Crystal, Case, Functional, Remark, Result
O_Nb defect 4.1 Å beneath the Si-terminated (10-12) surface of NbSi2, optimized geometry has O off its nominal site, RPBE on rescaled rev-vdW-DF2 geometries, the same calculation in rev-vdW-DF2 missed its lab check on pure metals, "incorporation energy of O in place of Nb (vs. gaseous H2O less H2 for O, crystalline Nb for the removed atom) 4.50 eV"
Al in place of one Ti atom 4.2 Å below the TiN(100) surface, -, rev-vdW-DF2, this method missed its lab check on pure metals, "E_sub (Al replacing Ti, solid Al and Ti as references) 1.64 eV"
C in place of one Al atom 2.3 Å below the Al-terminated θ-CuAl2(001) surface, C relaxes off the site, RPBE on rescaled rev-vdW-DF2 geometries, "the same calculation in rev-vdW-DF2 missed its lab check on pure metals; a whole plane shifted sideways, so it may depend on the slab's size; metastable, as a structure with a displaced host atom lies lower", "substitution energy of C for Al (C referenced to gas-phase CH4 minus 2 H2, Al to solid Al) 3.83 eV; ΔE_seg (this site minus the equivalent site at 4.7 Å depth) -0.08 eV"
Ga_Ti defect 1.3 Å beneath the Al-terminated (110) surface of Al3Ti, optimized geometry has Ga off its nominal site, rev-vdW-DF2, this method missed its lab check on pure metals, "substitutional impurity formation energy (μ_Ga set by gaseous GaH3 minus 3/2 H2, μ_Ti by bulk solid Ti) 0.11 eV; ΔE_seg (this site minus the equivalent site at 4.0 Å depth) -0.15 eV"